Calculated properties

pyrochlore Cd2Ru2O7; r²SCAN; largest spin moment within a sphere: 1.34 μB; best other order less best altermagnet: -12 meV per magnetic atom
Mn2Ni5Al (Fmmm, no. 69); r²SCAN; largest spin moment within a sphere: 3.55 μB
RbLiFe2I8 (P-3, no. 147); r2SCAN+U+rVV10; largest spin moment within a sphere: 3.82 μB
YFeC (Imma, no. 74); r²SCAN; largest spin moment within a sphere: 1.98 μB
MnAu6Al2 (C2/m); r²SCAN; largest spin moment within a sphere: 4.16 μB
Y4CrGa12 (Im-3m, no. 229); r²SCAN; largest spin moment within a sphere: 3.19 μB
BaMo2F8 (Immm, no. 71); r2SCAN+U; largest spin moment within a sphere: 1.69 μB
BaCoRuO6 (P312, no. 149); r2SCAN+U; largest spin moment within a sphere: 0.58 μB
GdNi2O4 (C2/c, no. 15); r2SCAN+U; largest spin moment within a sphere: 6.87 μB; mean spin splitting in the top 1 eV of filled states: 0.050 eV; mean spin splitting in the bottom 1 eV of empty states: 0.035 eV; best other order less best altermagnet: 3.8 meV per magnetic atom
CrGa2 (P4/mmm, no. 123); r²SCAN; largest spin moment within a sphere: 2.68 μB
Ti2PdPt (P4/mmm, no. 123); r²SCAN; largest spin moment within a sphere: 0.62 μB
CuCrTaS4 (Imma, no. 74); r²SCAN; largest spin moment within a sphere: 2.68 μB; best other order less best altermagnet: -33 meV per magnetic atom
FeUSe3 (Cmcm); r²SCAN; largest spin moment within a sphere: 3.36 μB; best other order less best altermagnet: -5.1 meV per magnetic atom
ZrCoPtZn (F-43m, no. 216); r²SCAN; largest spin moment within a sphere: 1.62 μB
Sr2CuPdO4 (P4/mmm, no. 123); r2SCAN+U; largest spin moment within a sphere: 0.59 μB
LaCo2Al3 (Cmcm); r²SCAN; largest spin moment within a sphere: 1.26 μB
BaBiCoO4 (P-1, no. 2); r2SCAN+U; largest spin moment within a sphere: 2.73 μB
NiVSe2 (P21/c, no. 14); r2SCAN+rVV10; largest spin moment within a sphere: 1.21 μB; best other order less best altermagnet: -19 meV per magnetic atom
Fr2(HF2)F2 (P4/mmm); r²SCAN; largest spin moment within a sphere: 0.48 μB
Ti2PtZn (I4/mmm); r²SCAN; largest spin moment within a sphere: 0.67 μB
FeGeO (Amm2, no. 38); r²SCAN; largest spin moment within a sphere: 3.15 μB; best other order less best altermagnet: -111 meV per magnetic atom
Li3Rh2NpSe6 (C2/m, no. 12); r²SCAN; largest spin moment within a sphere: 3.51 μB
Ba2MnN3 (Cmce, no. 64); r²SCAN; largest spin moment within a sphere: 1.26 μB; best other order less best altermagnet: -3.3 meV per magnetic atom
K2CuMnCl5 (Cmc21); r2SCAN+U+rVV10; largest spin moment within a sphere: 4.46 μB; mean spin splitting in the top 1 eV of filled states: 0.001 eV; mean spin splitting in the bottom 1 eV of empty states: 0.001 eV; best other order less best altermagnet: -0.1 meV per magnetic atom
Co(SO4)2 (C2/m); r2SCAN+U+rVV10; largest spin moment within a sphere: 1.20 μB
CsBaPuO4 (I4mm, no. 107); r2SCAN+U; largest spin moment within a sphere: 2.73 μB
SnVTe4 (C2/m, no. 12); r2SCAN+rVV10; largest spin moment within a sphere: 1.77 μB
K4Y3US8 (R-3m, no. 166); r2SCAN+rVV10; largest spin moment within a sphere: 2.58 μB
Ti2Cu3 (Cmcm, no. 63); r²SCAN; largest spin moment within a sphere: 0.65 μB
Li3Cr3TiO8 (R-3m); r2SCAN+U; largest spin moment within a sphere: 2.43 μB
TiIrAl3 (Pm-3m, no. 221); r²SCAN; largest spin moment within a sphere: 1.11 μB
Rb2VCl4 (I4/mmm, no. 139); r2SCAN+U+rVV10; largest spin moment within a sphere: 2.48 μB